rVV10 predicts that Ga<sub>2</sub>Se<sub>3</sub>S<sub>2</sub> [Cm] (remark: doubtful: the cell and its end members may not have kept one structure) has an energy of mixing from Ga2Se5 and Ga2S5 in the C2/m structure of 31.10 meV/atom.